First-principles data

Crystal & Space group & Method & Average volume per atom [Å³ per atom] \\
\hline
AgHg2GaO4 (silver mercury gallium oxide) & No. 10 & r²SCAN & 15.0 \\